IrCl3···N2H4 precursor complex on the gas-phase oxidative-addition pathway to Ir(NH2)2Cl3, triplet by ωB97X-D3(BJ) => entropy change from the isolated reactants at 298 K and 1 bar -167.2 J/(mol K), net Hirshfeld charge on the first reactant moiety -0.35 e, α minus β electron population on the first reactant's atoms 1.94
the gas-phase ligand exchange Nb(N(CH3)2)5 + Al(CH3)3 → Nb(N(CH3)2)4(CH3) + Al(N(CH3)2)(CH3)2 by ωB97X-D3(BJ) => R_Nb–N (reacting bond in reactant 1) 2.03 angstrom, Mayer bond order of the reacting Nb-N bond in the first reactant 0.93, Nb partial charge in the first reactant (Hirshfeld scheme) 0.85 e, r(Al-C) for the reacting bond of reactant 2 1.96 angstrom, MBO(Al–C) for the reacting bond in the second reactant 1.05, Hirshfeld partial charge on the Al atom of the second reactant 0.59 e